Simulation summary

[HSE06] rutile GeO2 [P4_2/mnm, No. 136], vanadium substituting for Ge, charge -1, spin 1, about D2h symmetry, nucleus: Ge with 6 O at 1.84 to 1.92 Å, 3.44 Å from the atom with the most spin, mean of 4 alike: e²qQ/h of ⁷³Ge = 24.5 MHz, η = 0.70, net unpaired spin inside the atomic Voronoi polyhedron = 0.003 electrons, s contribution to the site's PAW-sphere spin magnetisation = 0.002 electrons, p-projected spin magnetization within the atom's PAW sphere = 0.002 electrons
[r2SCAN] rutile GeO2 (P42/mnm) with Si on 2.08% of the Ge sites (7.5×10²⁰ cm⁻³), periodic array of neutral dopants, at the undoped r2SCAN lattice, no spin-orbit coupling (remark: not checked against measurements): zone-folding-corrected conduction-band group velocity relative to the undoped band's, at the Fermi level that one electron per dopant would give = 1, conduction-band spectral weight after unfolding, at the energy one electron per impurity atom would reach = 99 %, Si-projected weight of the conduction band at the E_F expected for one electron per dopant = 0.4 %, replaced-atom character of the undoped conduction band at the energy corresponding to a filling of one electron per dopant = 1.2 %
[rev-vdW-DF2] hydroxylated β-Ga2O3(010) slab carrying 5.8 bridging and 5.8 terminal OH groups per square nanometer, band of the Ga-O stretch of OH bonded to Ga (mixed with the antisymmetric Ga-O stretch of OH bonded to two Ga; the 3rd highest in wavenumber of 3 such; 2 modes per cell), 1.4 nm² cell (remark: such values missed their lab check in r2SCAN+rVV10): harmonic band position averaged over modes with intensities as weights = 471 1/cm
[r2SCAN] Ni2Si [Pnma], S trapped at a vacancy of Si, S next to 9 Ni (remark: not checked against measurements; the small cell strains the interstitial, raising its energy): vacancy trapping energy of interstitial sulfur neglecting zero-point energy (positive when trapping is favorable) = 4.64 eV, interstitial S–vacancy binding energy including zero-point energy (positive = attractive) = 4.65 eV
[HISS] diamond cubic Si, Pt–C complex (Pt_Si–C_Si), net spin 0 μB at charge 0 and 1 μB at charge -1 (remark: such values missed their lab check): E(q = 0, R_eq of q = -1) − E(q = 0, R_eq of q = 0) = 0.12 eV, Huang–Rhys factor for lattice relaxation after the charge-state change -1 → 0, evaluated in charge state 0 = 5.5, energy of the effective phonon mode at charge 0, 1D configuration coordinate for the 0/-1 transition = 23 meV, E(q = -1, R_eq of q = 0) − E(q = -1, R_eq of q = -1) = 0.12 eV, Huang–Rhys factor for lattice relaxation after the charge-state change 0 → -1, evaluated in charge state -1 = 5.4, energy of the effective phonon mode at charge -1, 1D configuration coordinate for the 0/-1 transition = 23 meV
[PBEsol ΔSCF on r2SCAN+rVV10 geometries] hydroxylated (001) face of monoclinic-phase HfO2 bearing 7.6 bridging OH groups per square nanometer, O atom (in C5HF6O2; bonded to C, and to Hf of the surface) of reacted hexafluoroacetylacetone (enol) (split into C5HF6O2 (on Hf) and H (on O)), coverage 0.95 per nm² (remark: not checked against measurements; other products may be lower): core-level O 1s binding-energy shift relative to O bonded to C in gaseous Hhfac = -1.90 eV
[HSE06] lanthanum in place of silicon close to where SiO2 meets the polar surfaces of the 4H polytype of SiC, 0.9 Å into the 4H-SiC from interface 2, the C face, (000-1), of 4H-SiC against SiO2, at a site bonded to 4 C (remark: one site in one model; this method missed its lab check): C-13 Fermi contact hyperfine constant A_iso of the most spin-polarized atom, charge state 0 = 71.2 MHz
[LAK on r2SCAN geometries] amorphous ternary oxide containing indium and gallium in a mole ratio of 1 to 5, O atom (bonded to 3 Ga at 1.84 to 1.88 Å) (the lower in coupling of 2 such), defect-free, quenched sample 6 (remark: such values missed their lab check; a learned potential made the glass): ¹⁷O NMR quadrupolar coupling parameter C_Q = 5.03 MHz
[r2SCAN on HSE06 geometries] wurtzite GaN [P6_3mc, No. 186], Mn–B complex (Mn_Ga–B_Ga), charge +2, spin 1, about Cs symmetry, nucleus: Ga with 4 N at 1.93 to 2.03 Å, 3.19 Å from the atom with the most spin, mean of 2 alike (remark: the isotropic part lacks core polarization; in a test radical the isotropic part was over 25% off the all-electron value): A_iso(⁶⁹Ga) = 30.0 MHz, Ga-69 dipolar hyperfine constant A_dip (A∥ = A_iso + 2A_dip) = 2.29 MHz
[r2SCAN with half a core hole] amorphous ternary oxide containing indium and gallium in a mole ratio of 3 to 1, O atom (neighbours Ga at 1.93 Å (which has 4 O), In at 2.13 Å (5 O), In at 2.27 Å (6 O), In at 2.29 Å (6 O)), defect-free, quenched sample 5, 1 eV broadening, energy scale calibrated to ZnO's measured peak (remark: not checked against measurements; a learned potential made the glass): absolute height of the 1st of 2 peaks in the oxygen K-edge absorption spectrum = 1.22 Mb, absolute height of the 2nd of 2 peaks in the oxygen K-edge absorption spectrum = 1.20 Mb
[r2SCAN+rVV10] bridged organosilica glass (SiCOH) with 25% CH2 and 75% O bridges (simulated as Si32C16O48H32), reaction Si-C + HBr → Si-Br + H-C of one molecule with one Si-C bond, at one 1.84 Å bond picked as typical, with the attacked Si bonded to 3 O and 1 C, and the leaving C to 2 H and 2 Si at angles of 110°, 110° and 110° to the bond, with the molecule beside it, before it reacts (remark: the glass is a bond-switching model): net Bader charge of the silicon atom under attack = 3.15 e, q_Bader(leaving C) = -1.46 e, net Bader charge on the reacting molecule's Br = -0.26 e, net Bader charge on the transferring H = 0.24 e
[LAK on r2SCAN geometries] amorphous InGaZnO4 of low density (4.75 g/cm³), O atom (bonded to 2 In and 1 Ga; to 2 In, 1 Ga and 1 Zn without the defect; 3.17 Å from the defect) at an O vacancy with one H 4.1 Å away (charge +1; as H on metal; the missing O was bonded to 2 Ga and 1 Zn; the metals nearest to the vacant site are Zn at 2.0 Å, Ga at 2.5 Å, Ga at 3.3 Å, In at 3.6 Å and In at 3.7 Å) (remark: such values missed their lab check; a learned potential made the glass; includes a lasting rearrangement of the glass): ¹⁷O NMR quadrupolar coupling parameter C_Q = 3.92 MHz